Computed values

compound & space group & method & result \\
\hline
Ba2NBr & R-3m & diffusion Monte Carlo on cohesion (with LDA's fixed nodes, against r2SCAN) & DMC correction to E$_{coh}$ 0.02 eV/atom \\
Hf$_4$CO & P2$_1$/c, no. 14 & r²SCAN & mass density 13.07 g/cm3; formation energy with respect to competing phases 62 meV atom⁻¹; cohesive energy of the solid 7.28 eV/atom; density of states at the Fermi energy 0.31 per eV per atom \\